Computed values

Cr-Al compound CrAl2 [I41/amd], (001) face, t_film = 17.3 Å | HISS | density of electronic states g(E) within roughly 0.2 eV on either side of the Fermi level: 0.281 states/eV per atom | spin polarisation in the vicinity of the Fermi level: -23.96 % | largest local magnetic moment (spin contribution): 3.929 Bohr magnetons
Co-Cu-Al compound CoCu2Al2 [I4mm] | vdW-DF2 | density of electronic states g(E) within roughly 0.2 eV on either side of the Fermi level: 0.424 states/eV per atom | spin polarisation in the vicinity of the Fermi level: 11.49 % | largest local magnetic moment (spin contribution): 0.370 Bohr magnetons
ordered SrMg0.5Zn0.5 [R3m], (11-20) face, t_film = 9.5 Å | v2-sregTM | density of electronic states g(E) within roughly 0.2 eV on either side of the Fermi level: 1.093 states/eV per atom
Mg-Ir compound MgIr8, film, in (110) orientation,, film thickness ~12 Å, {100}-oriented with respect to the parent cubic axes, Ru in place of the outermost Ir | hybrid DFT (HSE06) | density of electronic states g(E) within roughly 0.2 eV on either side of the Fermi level: 0.875 states/eV per atom
Mo-Cr compound MoCr4 [I4/m], (110) face, t_film = 9.1 Å | DFT-PBEsol | density of electronic states g(E) within roughly 0.2 eV on either side of the Fermi level: 0.853 states/eV per atom
TiPd2Au4 [C2/m], (100) surface, 4.5 Å film | DFT-PBEsol | density of electronic states g(E) within roughly 0.2 eV on either side of the Fermi level: 0.673 states/eV per atom
RhPdNiAl [F-43m] | hybrid DFT (HSE06) (remark: doubtful: the run may have ended in a false, metastable or unconverged electronic or spin state) | density of electronic states g(E) within roughly 0.2 eV on either side of the Fermi level: 0.624 states/eV per atom | spin polarisation in the vicinity of the Fermi level: -80.84 % | largest local magnetic moment (spin contribution): 1.104 Bohr magnetons
YTi2Rh3 [P4/mmm], (110) surface, 8.7 Å film | DFT-PBEsol | density of electronic states g(E) within roughly 0.2 eV on either side of the Fermi level: 0.798 states/eV per atom